First-principles data

* monoclinic hafnium(IV) oxide (P21/c), vacancy–Nb complex (V_{O}–Nb_{Hf}), charge 0, spin 1/2, on the O site with 4 Hf at a mean 2.20 Å, about C1 symmetry, nucleus: Hf with 7 O at 2.04 to 2.24 Å, 3.56 Å from the atom with the most spin: r2SCAN on HSE06 geometries (remark: hardly checked against measurements for such a metal; the isotropic part lacks core polarization) isotropic ¹⁷⁷Hf hyperfine coupling a 9.04 MHz, axial ¹⁷⁷Hf hyperfine coupling b (A∥ = a + 2b) 0.35 MHz
* hafnon (hafnium(IV) silicate), Ti–Si complex (Ti_{Hf}–Si_{Hf}), charge +1, spin 1/2, about C1 symmetry, nucleus: Hf with 8 O at 2.07 to 2.48 Å, 2.16 Å from the atom with the most spin: DD-PBE0 on HSE06 geometries (remark: the isotropic part lacks core polarization) isotropic ¹⁷⁷Hf hyperfine coupling a -16.5 MHz, axial ¹⁷⁷Hf hyperfine coupling b (A∥ = a + 2b) -0.64 MHz
* alpha-aluminum(III) oxide (R-3c), O–Hf complex (O_{i}–Hf_{Al}), charge +2, spin 1/2, about C1 symmetry, nucleus: Hf with 7 O at 1.98 to 2.45 Å, part of the defect, 2.45 Å from the atom with the most spin: r2SCAN on HSE06 geometries (remark: the isotropic part lacks core polarization) isotropic ¹⁷⁷Hf hyperfine coupling a -3.46 MHz, axial ¹⁷⁷Hf hyperfine coupling b (A∥ = a + 2b) -0.35 MHz
* ordered Hf0.5Zr0.5O2 (Pc), C–C complex (C_{O}–C_{O}), polar orthorhombic phase, Hf and Zr in alternate (001) planes, charge -1, spin 1/2, on the O site with 2 Hf and 2 Zr at a mean 2.19 Å and the O site with 2 Hf and 2 Zr at a mean 2.19 Å, about C1 symmetry, nucleus: Hf with 6 O at 2.05 to 2.26 Å and 1 C at 2.33 Å, 3.57 Å from the atom with the most spin: r2SCAN on HSE06 geometries (remark: hardly checked against measurements for such a metal; this charge is never the stable one; the orbital term is left out, and may be large; the isotropic part lacks core polarization) isotropic ¹⁷⁷Hf hyperfine coupling a 67.2 MHz, axial ¹⁷⁷Hf hyperfine coupling b (A∥ = a + 2b) 3.61 MHz